DFT results

compound & case & method & remark & F-Zn separation at the saddle point (bond formed in the reaction) [Å] & Si-O separation at the saddle point (bond formed in the reaction) [Å] & Si-F separation at the saddle point (bond broken in the reaction) [Å] & lower bound on ν‡, the imaginary frequency at the saddle point [cm⁻¹] \\
\hline
clean (10-10) facet of wurtzite-structure ZnO & ligand transfer O* + SiF4 → O-SiF3* + F*, which hands F to a top Zn atom (originally bonded to 3 O), lateral cell area of 1.34 nm² & r2SCAN+rVV10 & the saddle covers only a later part of the step & 2.36 & 1.62 & 2.48 & 103 \\